Calculated properties

Compound	Symmetry	Functional	G [GPa]	E [GPa]
eulytine-type Bi4Ge3O12	-	DFT (r2SCAN)	45	108
Ag16Cd7MoSi8O32	P1	DFT (r2SCAN)	13	38
Y3Mg2Cd	P-3m1	DFT (r2SCAN)	28	70
monoclinic Co2Ho3Ge4	C2/m	DFT (r2SCAN)	62	154
monoclinic Ti4HfN4	C2/m	DFT (r2SCAN)	130	330
Cr3Te4	C2/m	DFT (r2SCAN)	29	73
alpha-AgVO3	C2/c	DFT (r2SCAN)	10	27
tetragonal SrCs2Cl4	I4/mmm	DFT (r2SCAN)	8	20